DFT results

Compound & Symmetry & System & Theory & Remark & Result \\
\hline
GeBiSbTe4 & - & As substituting for Te (next to 3 Bi and 3 Sb) in a sheet, 25% As & LDA & doubtful & work function φ 5.37 eV \\
IrRu3Rh6Ni2Al12 & Fmm2 & - & SevenNet-l3i5 (machine-learned potential) & - & isotropic aggregate VS 2.770 km/s; θD from elastic constants 391.5 K \\
Nb₃MoN₄ & Pmm2 & Sb-for-Nb substitution (site 3 of 3), dopant: Sb, 16.7% & r²SCAN & - & DOS within ~0.4 eV of EF 0.321 states/eV per atom \\
huntite-type YFe₃B₄O₁₂ & R32 & N-for-O substitution (site 3 of 3), dopant: N, 8.33% & PBE & not the ground state & lattice parameter a 9.659 angstrom; unit-cell edge length c 7.619 angstrom; avg. dopant–NN distance 1.459 angstrom; per-atom volume change ΔV/V0 -0.899 % \\
geikielite (MgTiO₃) & R-3 & (0001)-oriented surface, 9.4 Å thin film & SevenNet-l3i5 (machine-learned potential) & - & surface energy per unit area 1.61 J/m² \\
TiTaAl₆ & P4/mmm & neutral missing Ti atom, 32-atom supercell & r²SCAN & - & mean outward relaxation of the nearest neighbours around the defect -0.010 angstrom; largest host-atom relaxation distance 0.113 angstrom \\
thortveitite-type Zn₂V₂O₇ & - & (110)-oriented surface, 5.0 Å thin film & HSE06 & - & calculated min. direct gap 4.014 eV \\
GaAl₃N₂P₂ & Pm & Se-for-P substitution (next to 2 Al and 2 Ga), 1-in-8 replacement & PBE & doubtful & total magnetic moment per cell 0.282 μB; highest spin magnetic moment among all atomic sites 0.008 μB \\
AgBiMo2O8 & I-4 & - & r²SCAN & doubtful: it includes the strain energy of another functional's geometry & formation enthalpy -1.80 eV atom⁻¹ \\
Ga₂SeS & P-6m2 & - & PET-OMat-S+D3(BJ) (machine-learned potential) & - & atomic volume 22.9 Å³/atom \\
Ga₃Al₂As₄Sb & Imm2 & neutral missing Ga atom (site 1 of 3), 30-atom supercell & PBE & doubtful & total magnetic moment per cell 0.362 μB; highest spin magnetic moment among all atomic sites 0.045 μB \\
LaSc2RuO6 & R3 & - & HSE06+D3(BJ)-ATM & - & calculated largest energy gap near the Fermi level 2.377 eV; calculated E_LUMO − E_HOMO 0.000 eV; highest spin magnetic moment among all atomic sites 0.652 μB \\